{"compound": "Ti2CTe2", "space_group": "I4/mmm, no. 139", "method": "rVV10", "elastic constant C33 [GPa]": 36.27, "elastic constant C44 [GPa]": 14.94, "Poisson's ratio (Hill average)": 0.260}
{"compound": "Sn3N4", "space_group": "I-43d, no. 220", "method": "DFT (PBE)", "remark": "doubtful", "hole mass (harmonic mean over directions) [m_e]": 1.514}
{"compound": "LaZnPO", "space_group": "P4/nmm, no. 129", "method": "DFT (PBE)", "elastic constant C33 [GPa]": 98.93, "elastic constant C44 [GPa]": 29.22, "Poisson's ratio (Hill average)": 0.269, "longitudinal speed of sound in a polycrystal [km/s]": 4.706, "transverse speed of sound in a polycrystal [km/s]": 2.644, "elastic Debye temperature [K]": 332.3}
{"compound": "Cd2Ge2N3Cl3", "space_group": "R3, no. 146", "method": "SevenNet-0 (machine-learned potential)", "remark": "without LO-TO splitting", "top optical phonon [cm⁻¹]": 709}
{"compound": "15R-ZnS", "space_group": "R3m, no. 160", "system": "-0.5% uniaxial strain along [1-100]", "method": "DFT (PBE)", "energy relative to the unstrained cell [meV/atom]": 0.182, "uniaxial stress, positive in tension [GPa]": -0.444}
{"compound": "Nb3Zn", "space_group": "Pmm2", "method": "DFT (PBE)", "density of states within about 0.2 eV of the Fermi level [states/eV per atom]": 0.948}
{"compound": "ScGaAlInO6", "space_group": "R3, no. 146", "system": "+0.75% uniaxial strain along [0001]", "method": "SevenNet-0+D3(BJ) (machine-learned potential)", "energy relative to the unstrained cell [meV/atom]": 0.401, "uniaxial stress, positive in tension [GPa]": 1.560}
{"compound": "GeSiCSn", "space_group": "Pmm2, no. 25", "method": "DFT (r2SCAN)", "lattice constant a [Å]": 3.255, "lattice constant b [Å]": 3.955, "lattice constant c [Å]": 5.579, "density [g/cm³]": 5.351, "mean distance to the nearest neighbour [Å]": 2.118}